Calculated properties

- tantalum rhodium sulfide Ta2RhS6 (C2/m, monoclinic): r2SCAN+rVV10 density of states at the Fermi energy including spin-orbit interaction 0.22 per eV per atom, atomization energy per atom with SOC 5.38 eV/atom
- Hg3Te2Se (Imm2, orthorhombic): r2SCAN+rVV10 density of states at the Fermi energy including spin-orbit interaction 0.001 per eV per atom
- UNiGa (P-62m): DFT-r2SCAN density of states at the Fermi energy including spin-orbit interaction 0.76 per eV per atom
- Nb2SnC MAX phase (P63/mmc): DFT-r2SCAN density of states at the Fermi energy including spin-orbit interaction 0.41 per eV per atom
- Ba-Ca-Ir compound BaCa2Ir (Cmcm, orthorhombic): r2SCAN+rVV10 density of states at the Fermi energy including spin-orbit interaction 0.62 per eV per atom
- δ-TaN (Fm-3m): DFT-r2SCAN density of states at the Fermi energy including spin-orbit interaction 0.36 per eV per atom, atomization energy per atom with SOC 7.10 eV/atom; vs lab value: TaN (hexagonal, P-62m): cohesive energy 7.8 eV per atom (atomization enthalpy at 298 K, thermochemical cycle)
- scandium tantalum sulfide ScTa2S6 (C2/m, monoclinic): r2SCAN+rVV10 density of states at the Fermi energy including spin-orbit interaction 0.36 per eV per atom, atomization energy per atom with SOC 5.66 eV/atom
- nickel cobalt telluride NiCoTe4 (C2/m, monoclinic): r2SCAN+rVV10 density of states at the Fermi energy including spin-orbit interaction 0.33 per eV per atom